Calculations on tetragonal (P42/nmc) Hf0.5Zr0.5O2 with Pr on 18.8% of the cation sites and compensating vacancies on 4.69% of the O sites (stress-free, one quasi-random Hf13Zr13Pr6O61 cell) with r2SCAN+rVV10 (remark: the tetragonal cell is distorted, and is tetragonal only on average; the cell is held, and may deform if free; nearer to cubic than to tetragonal) yield an effective polar vibrational mode frequency of 242 1/cm.